[r2SCAN+rVV10] rhombohedral TlRb7Ge7SiTe12 [#146]: atomic volume = 36.2 Å^3/atom
[DFT-r2SCAN] tetragonal Th3SeS2 [#139]: atomic volume = 24.4 Å^3/atom